First-principles data

- CdZn$_2$Mg$_2$Se$_4$Te in Cm, R3m chemical order, 20% hetero-pairs: TM (remark: doubtful: it includes the strain energy of another functional's geometry) configurational energy relative to the ordered Cm structure containing 47% unlike pairs 4.158 meV per atom